PBEsol on HSE06 geometries gives an O vacancy (charge 0; 0.6 Å into the amorphous SiO2 from the interface; nearest its centre are Si at 1.2 Å, Si at 1.3 Å and O at 2.3 Å) in a stack of SiO2 on Si(110) (remark: atoms' shifts narrowly missed their lab check; one small model of the interface) a defect-induced initial-state Si 2p binding-energy shift for one atom 3.1 Å from the defect center (higher-valued of 2 site types at that distance) of 0.26 eV, a defect-induced Si 2p core-level binding-energy shift without final-state effects, for an individual atom 3.2 Å from the defect centre of 0.10 eV, a defect-induced Si 2p core-level binding energy shift (initial-state approximation, single atom at 3.3 Å from the defect centre, lower-valued of 2 groups there) of 0.02 eV, a defect-induced initial-state Si 2p binding-energy shift for one atom 3.3 Å from the defect center (higher-valued of 2 site types at that distance) of 0.16 eV, a defect-induced O 1s core-level binding-energy shift without final-state effects, for an individual atom 3.4 Å from the defect centre of -0.04 eV and a defect-induced O 1s core-level binding-energy shift without final-state effects, for an individual atom 3.5 Å from the defect centre of 0.04 eV.